* Nb<sub>3</sub>Ir (space group Pm-3n, #223), (001) in-plane biaxial strain of -1.2%: r2SCAN meta-GGA (remark: doubtful: the k-mesh, or the interpolation on it, may be too coarse) density of states within about 0.2 eV of the Fermi energy 0.580 states/eV per atom